Relaxed structures from a DFT study of Fe on Al's site at the perfect basal screw dislocation in AlN (P63mc)

They can include metastable forms and reference structures, such as a clean host or a free molecule. Learned potentials proposed many of the starting structures, and made any amorphous part.

The defect in the dipole's cell (Al287FeN288, net moment 5 μB), relaxed in r2SCAN:
576
Lattice="16.2484 -14.9327 1.5532 16.1962 14.9327 -1.5536 0 0 12.4276" pbc="T T T"
N 22.727 7.171 -0.651
Al 10.131 7.762 -0.601
Al 20.933 7.767 -0.477
N 20.938 9.665 -0.456
Al 11.936 10.237 -0.452
N 20.93 4.704 -0.372
Al 11.943 5.282 -0.387
N 11.928 7.178 -0.439
N 17.328 7.18 -0.366
Al 15.533 7.767 -0.36
N 15.534 9.661 -0.361
Al 17.328 10.253 -0.356
N 15.539 4.688 -0.281
Al 17.33 5.285 -0.292
N 17.325 12.149 -0.286
Al 15.532 12.738 -0.262
N 11.927 2.19 -0.163
Al 20.903 2.806 -0.227
N 17.318 2.198 -0.12
Al 15.529 2.791 -0.132
N 15.557 -0.296 0.118
Al 17.342 0.3 0.091
N 20.927 -0.307 0.165
Al 11.958 0.289 0.159
Al 22.687 0.315 0.223
N 3.774 2.2 0.183
Al 29.06 2.791 0.187
Al 15.558 -2.194 0.264
N 25.398 2.178 0.339
N 11.963 -2.798 0.358
Al 20.949 -2.204 0.372
N 10.2 -0.309 0.353
Al 10.176 -2.195 0.504
Al 7.442 2.788 0.517
N 10.163 -5.271 0.627
Al 22.754 -4.683 0.613
N 22.737 -2.789 0.575
N 7.44 4.684 0.58
Al 25.446 5.272 0.611
N 26.384 -5.271 0.927
Al 6.535 -4.673 0.934
N 9.214 7.172 0.937
Al 23.643 7.764 0.877
N 6.523 -2.774 0.962
Al 26.397 -2.217 1.038
Al 23.661 2.783 1.037
N 23.661 4.682 0.977
Al 9.225 5.272 0.951
N 20.023 7.185 1.093
Al 12.837 7.763 1.122
N 12.841 9.655 1.11
Al 20.027 10.252 1.115
N 28.187 -2.805 1.198
Al 4.732 -2.2 1.174
N 26.435 -0.338 1.152
N 9.178 2.186 1.235
N 12.848 4.687 1.194
Al 20.023 5.291 1.182
N 14.632 7.176 1.194
Al 18.228 7.77 1.179
N 18.231 9.665 1.189
Al 14.633 10.249 1.193
Al 6.481 0.324 1.305
N 18.232 4.695 1.269
Al 14.639 5.28 1.257
N 14.633 12.144 1.275
Al 18.227 12.738 1.275
N 4.72 -0.302 1.375
N 31.78 -0.297 1.439
Al 28.179 0.288 1.402
N 14.627 2.195 1.439
N 20.001 2.199 1.371
Al 12.839 2.792 1.376
Al 18.218 2.796 1.41
Al 1.12 0.3 1.463
N 14.652 -12.737 1.674
Al 18.242 -12.136 1.7
N 12.873 -0.303 1.728
N 18.246 -0.296 1.671
Al 14.652 0.295 1.654
Al 20.029 0.307 1.678
N 28.147 2.188 1.728
N 18.257 -10.237 1.841
N 14.659 -2.788 1.835
Al 18.252 -2.194 1.831
Al 4.683 2.806 1.779
N 12.873 -10.246 1.921
Al 14.665 -9.652 1.855
Al 20.048 -9.642 1.928
N 14.658 -7.756 1.917
Al 18.254 -7.163 1.93
N 18.256 -5.268 1.919
Al 14.659 -4.683 1.916
N 20.043 -2.785 1.93
Al 12.867 -2.199 1.883
N 23.658 -0.317 1.879
Al 9.222 0.273 1.898
N 6.437 2.176 1.938
Al 26.373 2.796 1.905
N 20.048 -7.749 2.015
Al 12.863 -7.168 1.99
N 12.866 -5.276 2.001
Al 20.052 -4.682 1.99
N 9.238 -2.779 2.103
Al 23.666 -2.2 2.138
N 26.379 4.687 2.115
Al 6.505 5.27 2.122
N 9.24 -7.76 2.174
Al 23.669 -7.171 2.232
N 23.675 -5.267 2.196
Al 9.248 -4.679 2.196
N 7.454 -5.266 2.462
Al 25.468 -4.68 2.466
Al 7.455 -2.189 2.504
Al 22.729 5.272 2.542
N 22.727 7.172 2.455
Al 10.132 7.763 2.506
N 25.455 -2.775 2.555
N 10.156 4.683 2.551
Al 20.934 7.768 2.629
N 3.822 -2.784 2.727
N 7.502 -0.294 2.712
N 22.671 2.178 2.728
N 20.932 4.703 2.735
Al 11.943 5.282 2.72
N 11.928 7.177 2.668
N 17.328 7.18 2.74
Al 15.533 7.767 2.747
N 15.535 9.662 2.745
N 20.938 9.666 2.651
Al 11.934 10.242 2.655
Al 29.088 -2.199 2.78
Fe 25.428 0.278 2.772
Al 10.152 2.796 2.777
N 15.539 4.689 2.826
Al 17.33 5.285 2.814
Al 17.329 10.253 2.751
N 17.325 12.149 2.82
Al 15.532 12.739 2.845
N 29.093 -0.302 2.941
N 11.927 2.19 2.944
Al 20.911 2.804 2.882
N 2.026 -0.296 2.99
Al 3.808 0.309 2.977
Al 30.874 0.295 3.01
N 17.318 2.198 2.987
Al 15.53 2.791 2.975
N 17.343 -12.735 3.229
Al 15.555 -12.141 3.244
N 15.558 -0.296 3.225
Al 17.343 0.3 3.199
N 20.942 -0.3 3.281
Al 11.958 0.288 3.266
Al 22.708 0.322 3.332
N 3.774 2.2 3.29
Al 29.061 2.797 3.294
N 15.564 -10.244 3.393
Al 17.355 -9.648 3.402
N 17.351 -2.783 3.393
Al 15.558 -2.194 3.371
N 20.957 -10.229 3.481
Al 11.968 -9.648 3.501
N 17.353 -7.752 3.476
Al 15.559 -7.165 3.47
N 15.561 -5.27 3.471
Al 17.354 -4.679 3.464
N 11.962 -2.799 3.465
Al 20.953 -2.198 3.482
N 10.2 -0.309 3.459
N 25.414 2.251 3.477
N 11.955 -7.753 3.551
Al 20.959 -7.166 3.585
N 20.963 -5.268 3.561
Al 11.96 -4.691 3.562
Al 10.176 -2.195 3.611
Al 7.442 2.788 3.624
Al 10.157 -7.171 3.713
N 10.163 -5.272 3.734
Al 22.756 -4.674 3.724
N 22.744 -2.774 3.691
N 7.44 4.684 3.686
Al 25.448 5.267 3.72
N 22.753 -7.762 3.76
N 26.385 -5.271 4.034
Al 6.535 -4.673 4.041
N 9.214 7.172 4.044
Al 23.644 7.763 3.984
N 6.523 -2.774 4.069
N 23.658 4.694 4.088
Al 9.225 5.272 4.058
Al 26.398 -2.191 4.159
Al 23.663 2.797 4.159
N 20.024 7.185 4.2
Al 12.837 7.764 4.228
N 12.84 9.657 4.215
Al 20.026 10.252 4.222
N 28.184 -2.799 4.304
Al 4.732 -2.2 4.28
N 9.178 2.186 4.342
N 12.848 4.687 4.301
Al 20.024 5.291 4.288
N 14.632 7.176 4.3
Al 18.229 7.77 4.285
N 18.231 9.665 4.295
Al 14.633 10.249 4.3
N 26.454 -0.311 4.374
Al 6.481 0.323 4.412
N 18.232 4.696 4.375
Al 14.639 5.28 4.364
N 14.634 12.144 4.381
Al 18.227 12.738 4.382
N 4.72 -0.303 4.481
N 31.781 -0.296 4.546
Al 28.201 0.3 4.522
N 14.627 2.195 4.545
N 20 2.201 4.478
Al 12.839 2.792 4.483
Al 18.218 2.798 4.516
Al 1.121 0.3 4.569
N 14.651 -12.737 4.781
Al 18.242 -12.135 4.806
N 12.873 -0.303 4.835
N 18.249 -0.295 4.778
Al 14.652 0.295 4.761
Al 20.031 0.31 4.786
N 28.157 2.199 4.84
N 18.257 -10.237 4.948
N 14.659 -2.788 4.941
Al 18.253 -2.193 4.938
Al 4.682 2.806 4.886
N 12.873 -10.242 5.028
Al 14.665 -9.651 4.962
Al 20.048 -9.641 5.034
N 14.658 -7.755 5.024
Al 18.254 -7.162 5.037
N 18.257 -5.267 5.026
Al 14.659 -4.683 5.023
N 20.044 -2.784 5.036
Al 12.867 -2.199 4.99
N 23.732 -0.292 5.039
Al 9.222 0.272 5.005
N 6.437 2.176 5.044
Al 26.384 2.815 5.028
N 20.049 -7.748 5.121
Al 12.864 -7.166 5.096
N 12.866 -5.275 5.108
Al 20.052 -4.68 5.097
N 9.237 -2.779 5.21
N 26.382 4.698 5.236
Al 6.505 5.27 5.229
N 9.241 -7.762 5.282
Al 23.669 -7.17 5.338
N 23.676 -5.267 5.303
Al 9.248 -4.68 5.303
Al 23.679 -2.189 5.255
N 7.454 -5.266 5.569
Al 25.47 -4.68 5.572
Al 7.455 -2.19 5.611
N 22.727 7.175 5.564
Al 10.132 7.762 5.613
N 25.458 -2.78 5.664
N 10.156 4.683 5.658
Al 22.727 5.277 5.651
Al 20.933 7.769 5.737
N 3.822 -2.784 5.834
N 7.502 -0.294 5.819
N 22.663 2.18 5.834
N 20.931 4.706 5.843
Al 11.943 5.282 5.827
N 11.928 7.177 5.774
N 17.328 7.18 5.847
N 20.937 9.666 5.758
Al 11.934 10.242 5.761
Al 29.09 -2.196 5.888
Al 25.449 0.283 5.895
Al 10.152 2.796 5.883
N 15.539 4.689 5.933
Al 17.33 5.285 5.921
Al 15.533 7.767 5.853
N 15.535 9.662 5.852
Al 17.329 10.253 5.858
N 17.325 12.149 5.927
Al 20.906 2.808 5.99
Al 15.533 12.738 5.952
N 2.026 -0.295 6.097
N 29.107 -0.301 6.055
Al 3.808 0.309 6.083
Al 30.882 0.297 6.122
N 11.927 2.19 6.05
N 17.317 2.199 6.093
Al 15.529 2.791 6.082
N 17.343 -12.734 6.336
N 15.558 -0.296 6.332
Al 17.342 0.301 6.305
Al 15.556 -12.14 6.351
N 20.944 -0.301 6.387
Al 11.958 0.288 6.373
Al 22.705 0.326 6.448
N 3.775 2.2 6.397
Al 29.068 2.796 6.405
N 15.565 -10.243 6.499
Al 17.356 -9.647 6.509
N 17.351 -2.783 6.499
Al 15.558 -2.194 6.478
N 20.957 -10.229 6.587
Al 11.972 -9.645 6.611
N 17.354 -7.752 6.582
Al 15.559 -7.165 6.577
N 15.561 -5.27 6.578
Al 17.354 -4.679 6.57
N 11.962 -2.799 6.572
Al 20.954 -2.2 6.589
N 10.2 -0.309 6.566
N 25.403 2.191 6.559
N 11.957 -7.751 6.658
Al 20.959 -7.166 6.692
N 20.964 -5.268 6.668
Al 11.96 -4.691 6.669
Al 10.176 -2.195 6.718
Al 7.442 2.788 6.731
Al 10.158 -7.17 6.819
N 10.163 -5.272 6.841
Al 22.757 -4.674 6.831
N 22.745 -2.774 6.797
N 7.44 4.684 6.793
Al 25.447 5.279 6.83
N 22.753 -7.763 6.866
N 26.385 -5.272 7.141
Al 6.535 -4.673 7.147
Al 23.642 7.767 7.092
N 6.523 -2.774 7.176
N 23.661 4.688 7.193
Al 9.225 5.271 7.164
N 9.214 7.171 7.15
Al 26.4 -2.193 7.264
Al 23.663 2.792 7.259
N 20.023 7.186 7.307
Al 12.837 7.764 7.335
N 12.84 9.656 7.322
Al 20.026 10.253 7.329
N 28.185 -2.798 7.411
Al 4.732 -2.2 7.387
N 26.426 -0.308 7.432
N 9.178 2.186 7.449
N 12.848 4.687 7.407
Al 20.022 5.293 7.395
N 14.632 7.176 7.407
Al 18.228 7.77 7.392
N 18.231 9.665 7.403
Al 14.633 10.249 7.407
Al 6.481 0.323 7.519
N 18.231 4.696 7.482
Al 14.639 5.28 7.471
N 14.633 12.144 7.488
Al 18.227 12.738 7.489
N 4.72 -0.302 7.588
Al 28.184 0.29 7.62
N 19.997 2.2 7.583
Al 12.839 2.792 7.59
Al 18.216 2.798 7.623
N 31.784 -0.297 7.656
Al 1.123 0.3 7.678
N 14.626 2.195 7.652
N 14.657 -12.736 7.89
Al 18.242 -12.135 7.913
N 12.873 -0.303 7.942
N 18.248 -0.295 7.884
Al 14.651 0.295 7.867
Al 20.03 0.309 7.892
N 28.151 2.193 7.942
N 14.659 -2.788 8.048
Al 18.252 -2.194 8.044
Al 4.682 2.806 7.992
N 12.877 -10.242 8.137
N 18.257 -10.237 8.055
Al 14.667 -9.65 8.07
Al 20.048 -9.642 8.141
N 14.659 -7.755 8.131
Al 18.254 -7.163 8.144
N 18.256 -5.268 8.132
Al 14.659 -4.683 8.13
N 20.043 -2.785 8.142
Al 12.867 -2.199 8.097
N 23.725 -0.293 8.147
Al 9.222 0.272 8.112
Al 26.375 2.799 8.119
N 20.049 -7.749 8.228
Al 12.864 -7.166 8.205
N 12.866 -5.275 8.216
Al 20.052 -4.682 8.204
N 6.437 2.176 8.151
N 9.238 -2.779 8.317
N 26.378 4.685 8.335
Al 6.505 5.269 8.335
N 9.24 -7.756 8.391
Al 23.669 -7.171 8.445
N 23.676 -5.268 8.409
Al 9.248 -4.679 8.41
Al 23.676 -2.19 8.362
N 7.454 -5.264 8.677
Al 25.469 -4.681 8.678
Al 7.455 -2.19 8.718
N 22.726 7.173 8.67
Al 10.132 7.761 8.719
N 25.458 -2.781 8.769
N 10.156 4.682 8.765
Al 22.727 5.274 8.756
Al 20.933 7.768 8.844
N 3.822 -2.784 8.941
N 7.502 -0.294 8.926
N 22.659 2.178 8.936
N 20.93 4.705 8.949
Al 11.943 5.281 8.934
N 11.929 7.177 8.881
N 20.938 9.666 8.865
Al 11.934 10.241 8.869
Al 29.089 -2.199 8.995
Al 25.443 0.272 8.983
Al 10.152 2.796 8.99
N 15.538 4.689 9.04
Al 17.329 5.285 9.028
N 17.327 7.18 8.954
Al 15.533 7.767 8.96
N 15.535 9.661 8.959
Al 17.328 10.253 8.965
N 17.325 12.149 9.034
Al 20.904 2.807 9.095
Al 15.532 12.738 9.059
N 2.027 -0.296 9.204
N 29.098 -0.303 9.156
Al 3.808 0.309 9.191
Al 30.876 0.295 9.226
N 11.927 2.19 9.158
N 17.316 2.198 9.2
Al 15.528 2.791 9.188
N 17.345 -12.734 9.444
N 15.556 -0.296 9.438
Al 17.34 0.3 9.411
Al 15.557 -12.14 9.46
N 20.94 -0.303 9.492
Al 11.958 0.288 9.48
N 3.775 2.2 9.504
Al 29.062 2.792 9.51
N 15.566 -10.243 9.607
Al 17.356 -9.648 9.616
N 17.35 -2.784 9.606
Al 15.557 -2.194 9.585
Al 22.701 0.323 9.555
N 20.956 -10.229 9.694
Al 11.969 -9.649 9.717
N 17.354 -7.753 9.689
Al 15.559 -7.165 9.685
N 15.56 -5.271 9.685
Al 17.354 -4.68 9.677
N 11.963 -2.798 9.679
Al 20.952 -2.201 9.695
N 10.2 -0.309 9.673
N 25.398 2.185 9.658
N 11.955 -7.754 9.765
Al 20.958 -7.168 9.798
N 20.962 -5.27 9.774
Al 11.96 -4.69 9.776
Al 10.176 -2.195 9.825
Al 7.442 2.788 9.838
Al 10.158 -7.168 9.927
N 10.163 -5.27 9.949
Al 22.755 -4.677 9.936
N 22.742 -2.778 9.901
N 7.44 4.684 9.9
Al 25.446 5.273 9.933
N 22.752 -7.765 9.972
N 26.385 -5.274 10.247
Al 23.643 7.765 10.198
Al 6.535 -4.672 10.255
N 6.523 -2.773 10.283
N 23.66 4.685 10.298
Al 9.225 5.271 10.272
N 9.215 7.171 10.258
Al 26.397 -2.198 10.368
Al 23.66 2.789 10.36
N 20.023 7.185 10.414
Al 12.837 7.763 10.442
N 12.84 9.655 10.429
Al 20.026 10.252 10.436
N 28.184 -2.8 10.519
Al 4.732 -2.2 10.494
N 26.421 -0.313 10.52
N 12.848 4.687 10.515
Al 20.022 5.292 10.502
N 14.632 7.176 10.514
Al 18.228 7.77 10.499
N 18.231 9.665 10.51
Al 14.633 10.248 10.513
Al 6.481 0.324 10.626
N 9.178 2.186 10.556
N 18.23 4.696 10.589
Al 14.639 5.28 10.578
N 14.633 12.143 10.595
Al 18.227 12.738 10.596
N 4.721 -0.302 10.696
Al 28.178 0.286 10.724
N 19.995 2.2 10.689
Al 12.839 2.792 10.697
Al 18.215 2.797 10.73
N 31.781 -0.297 10.761
Al 1.121 0.3 10.784
N 14.627 2.195 10.76
N 14.653 -12.737 10.995
Al 18.243 -12.136 11.021
N 12.873 -0.303 11.049
N 18.243 -0.296 10.989
Al 14.651 0.295 10.974
Al 20.023 0.308 10.996
N 28.148 2.189 11.048
Al 4.683 2.806 11.1
N 12.874 -10.246 11.243
N 18.257 -10.237 11.162
Al 14.665 -9.652 11.176
Al 20.048 -9.642 11.248
N 14.658 -7.756 11.238
N 18.255 -5.269 11.239
Al 14.659 -4.684 11.237
N 14.659 -2.788 11.155
N 20.04 -2.788 11.247
Al 12.867 -2.198 11.204
Al 18.251 -2.195 11.151
N 23.717 -0.298 11.245
Al 9.223 0.273 11.219
Al 26.372 2.795 11.222
N 20.048 -7.75 11.335
Al 12.863 -7.168 11.311
Al 18.254 -7.163 11.251
N 12.866 -5.276 11.322
Al 20.051 -4.684 11.31
N 6.437 2.176 11.259
N 9.237 -2.779 11.424
N 26.376 4.681 11.44
Al 6.505 5.27 11.443
N 9.24 -7.76 11.496
N 23.674 -5.273 11.514
Al 9.248 -4.679 11.517
Al 23.672 -2.196 11.466
Al 23.668 -7.174 11.551
N 7.454 -5.265 11.783
Al 25.467 -4.687 11.782
Al 7.455 -2.189 11.825
N 25.453 -2.788 11.871
N 10.156 4.683 11.872
Al 22.727 5.271 11.863
N 3.822 -2.784 12.048
N 7.502 -0.294 12.033
N 22.657 2.174 12.04
Al 29.089 -2.2 12.101
Al 25.432 0.266 12.072
Al 10.152 2.796 12.098
N 2.026 -0.296 12.311
N 29.098 -0.304 12.26
Al 3.808 0.309 12.298
Al 30.875 0.295 12.332
N 17.343 -12.735 12.55
Al 15.555 -12.141 12.565
N 15.564 -10.244 12.714
Al 17.356 -9.648 12.723
N 17.35 -2.783 12.714
N 20.957 -10.229 12.801
Al 11.968 -9.652 12.823
N 17.353 -7.753 12.796
Al 15.558 -7.166 12.791
N 15.56 -5.271 12.792
Al 17.354 -4.68 12.784
N 11.954 -7.756 12.872
Al 20.957 -7.169 12.906
N 20.96 -5.272 12.882
Al 11.96 -4.69 12.883
Al 10.157 -7.169 13.033
N 22.752 -7.763 13.081
